Computed values

## TaNb₂W₄Mo (Pmmm, #47), v_Ta× center, 32-atom cell
r2SCAN results
mean radial shift ⟨Δr⟩ of the defect's first neighbours (negative if inward): -0.071 angstrom
maximum change in position of a host atom: 0.100 angstrom

## Ga₄AlAs₂Sb₃ (Cm, #8), v_Sb× center (next to 4 Ga), 30-atom cell
r2SCAN results
mean radial shift ⟨Δr⟩ of the defect's first neighbours (negative if inward): -0.213 angstrom
maximum change in position of a host atom: 0.779 angstrom

## stishovite (SiO2) (P42/mnm), neutral Si vacancy, 24-atom cell
r2SCAN results
mean radial shift ⟨Δr⟩ of the defect's first neighbours (negative if inward): 0.116 angstrom
maximum change in position of a host atom: 0.140 angstrom

## In₄Ga₂P₃Sb₃ (C2, #5), v_Ga× center, 24-atom cell
r2SCAN results
mean radial shift ⟨Δr⟩ of the defect's first neighbours (negative if inward): -0.505 angstrom
maximum change in position of a host atom: 2.211 angstrom

## Cs5Nb2S4Br9 (Immm), neutral Cs vacancy (6-fold site), 40-atom cell
r2SCAN results
mean radial shift ⟨Δr⟩ of the defect's first neighbours (negative if inward): 0.102 angstrom
maximum change in position of a host atom: 0.268 angstrom

## Ga₇P₄As₃ (Cm, #8), v_Ga× center (site 6 of 7), 42-atom cell
r2SCAN results
mean radial shift ⟨Δr⟩ of the defect's first neighbours (negative if inward): -0.094 angstrom
maximum change in position of a host atom: 0.283 angstrom

## Sc3Pd2Zn3 (P-62m), neutral Sc vacancy, 24-atom cell
r2SCAN results
mean radial shift ⟨Δr⟩ of the defect's first neighbours (negative if inward): -0.092 angstrom
maximum change in position of a host atom: 0.437 angstrom

## Fe₁₁Co₅ (P4/mmm, #123), v_Co× center (site 1 of 3), 32-atom cell
r2SCAN results
mean radial shift ⟨Δr⟩ of the defect's first neighbours (negative if inward): -0.076 angstrom
maximum change in position of a host atom: 0.076 angstrom

## La₉ScSn₂ (P4/mmm, #123), v_Sn× center, 24-atom cell
r2SCAN results
mean radial shift ⟨Δr⟩ of the defect's first neighbours (negative if inward): 0.059 angstrom
maximum change in position of a host atom: 0.104 angstrom

## NaInGe (F-43m, #216), v_Ge× center, 24-atom cell
r2SCAN results
mean radial shift ⟨Δr⟩ of the defect's first neighbours (negative if inward): -0.121 angstrom
maximum change in position of a host atom: 0.467 angstrom

## BaMg₆Sn₂ (P4/mmm, #123), Sn_Mg× center (14-fold site), 36-atom cell
r2SCAN results
mean radial shift ⟨Δr⟩ of the defect's first neighbours (negative if inward): 0.011 angstrom
maximum change in position of a host atom: 0.101 angstrom

## In₂Al₃As₅ (Cm, #8), Al_As× center (site 3 of 5), 30-atom cell
r2SCAN results
mean radial shift ⟨Δr⟩ of the defect's first neighbours (negative if inward): 0.073 angstrom
maximum change in position of a host atom: 0.157 angstrom

## IrCo₆Ni₅ (Cmmm, #65), v_Ni× center (site 3 of 3), 36-atom cell
r2SCAN results
mean radial shift ⟨Δr⟩ of the defect's first neighbours (negative if inward): -0.019 angstrom
maximum change in position of a host atom: 0.048 angstrom

## Zn₄HfSnO₈ (P2/m, #10), v_O× center (next to 1 Sn and 2 Zn), 28-atom cell
HSE06 results
mean radial shift ⟨Δr⟩ of the defect's first neighbours (negative if inward): -0.061 angstrom
maximum change in position of a host atom: 0.259 angstrom

## Hf₃SnO₈ (C2/m, #12), v_O× center (site 2 of 3), 36-atom cell
HSE06 results
mean radial shift ⟨Δr⟩ of the defect's first neighbours (negative if inward): 0.025 angstrom
maximum change in position of a host atom: 0.428 angstrom

## La₃Pt₂ (R-3, #148), v_La× center (10-fold site), 30-atom cell
r2SCAN results
remark: doubtful: a label or description may not fit the structure that was computed
mean radial shift ⟨Δr⟩ of the defect's first neighbours (negative if inward): -0.287 angstrom
maximum change in position of a host atom: 3.007 angstrom

## Al₅P₃As₂ (C2, #5), v_P× center (site 1 of 2), 30-atom cell
HSE06 results
mean radial shift ⟨Δr⟩ of the defect's first neighbours (negative if inward): -0.216 angstrom
maximum change in position of a host atom: 0.298 angstrom

## Pt₅SnP (P4/mmm, #123), v_Sn× center, 28-atom cell
r2SCAN results
mean radial shift ⟨Δr⟩ of the defect's first neighbours (negative if inward): -0.049 angstrom
maximum change in position of a host atom: 0.065 angstrom

## NpAl₃ (Pm-3m, #221), v_Al× center, 32-atom cell
PBEsol results
mean radial shift ⟨Δr⟩ of the defect's first neighbours (negative if inward): -0.004 angstrom
maximum change in position of a host atom: 0.053 angstrom

## GaAl₆P₂As₅ (R3m, #160), v_As× center (site 3 of 5), 42-atom cell
r2SCAN results
mean radial shift ⟨Δr⟩ of the defect's first neighbours (negative if inward): -0.251 angstrom
maximum change in position of a host atom: 0.503 angstrom

## SrCaNI (P-6m2, #187), v_I× center (next to 6 Sr), 32-atom cell
r2SCAN results
mean radial shift ⟨Δr⟩ of the defect's first neighbours (negative if inward): -0.033 angstrom
maximum change in position of a host atom: 0.033 angstrom

## CaY₃Zr₂N₆ (C2/m, #12), v_N× center (next to 2 Ca, 3 Y and 1 Zr), 36-atom cell
r2SCAN results
mean radial shift ⟨Δr⟩ of the defect's first neighbours (negative if inward): 0.081 angstrom
maximum change in position of a host atom: 0.205 angstrom

## Ag₂Ga₃Al₆ (R-3m, #166), v_Ga× center (site 2 of 2), 44-atom cell
r2SCAN results
mean radial shift ⟨Δr⟩ of the defect's first neighbours (negative if inward): -0.057 angstrom
maximum change in position of a host atom: 0.171 angstrom

## YRu₂GeC (Cmcm, #63), Ru_Ge× center, 30-atom cell
r2SCAN results
mean radial shift ⟨Δr⟩ of the defect's first neighbours (negative if inward): -0.030 angstrom
maximum change in position of a host atom: 0.100 angstrom

## HfNb₂V₃N₆ (P3m1, #156), Va_Hf× center, 48-atom cell
r2SCAN results
mean radial shift ⟨Δr⟩ of the defect's first neighbours (negative if inward): 0.020 angstrom
maximum change in position of a host atom: 0.069 angstrom

## Cu3In7 (Im-3m), neutral Cu-on-In antisite (4-fold site), 40-atom cell
r2SCAN results
mean radial shift ⟨Δr⟩ of the defect's first neighbours (negative if inward): -0.077 angstrom
maximum change in position of a host atom: 0.341 angstrom

## CaRhNiSi₂ (I-4m2, #119), Rh_Si× center, 25-atom cell
r2SCAN results
mean radial shift ⟨Δr⟩ of the defect's first neighbours (negative if inward): 0.062 angstrom
maximum change in position of a host atom: 0.079 angstrom

## HfNbTi₂O₈ (Immm, #71), Hf_Ti× center, 36-atom cell
r2SCAN results
mean radial shift ⟨Δr⟩ of the defect's first neighbours (negative if inward): 0.065 angstrom
maximum change in position of a host atom: 0.089 angstrom

## NbMoS₂Se₂ (Pm, #6), v_S× center (site 3 of 4), 24-atom cell
r2SCAN+rVV10 results
mean radial shift ⟨Δr⟩ of the defect's first neighbours (negative if inward): 0.006 angstrom
maximum change in position of a host atom: 0.076 angstrom

## Yb2Pd2In (P4/mbm), neutral Yb vacancy, 40-atom cell
r2SCAN results
mean radial shift ⟨Δr⟩ of the defect's first neighbours (negative if inward): -0.089 angstrom
maximum change in position of a host atom: 0.200 angstrom

## Ca₃MgIn₁₂ (P4/mmm, #123), v_In× center (site 5 of 5), 32-atom cell
r2SCAN results
mean radial shift ⟨Δr⟩ of the defect's first neighbours (negative if inward): -0.083 angstrom
maximum change in position of a host atom: 0.240 angstrom

## AuAgIn (P3m1, #156), v_Au× center (site 2 of 4), 48-atom cell
r2SCAN results
mean radial shift ⟨Δr⟩ of the defect's first neighbours (negative if inward): -0.059 angstrom
maximum change in position of a host atom: 0.144 angstrom